Within HSE06, TiNi2Al5 in Cm, No. 8 is found to have a calculated band gap of 0.00 eV.

Within AK13, rhombohedral S in R-3 (at 2 GPa) is found to have a calculated smallest direct gap of 2.880 eV.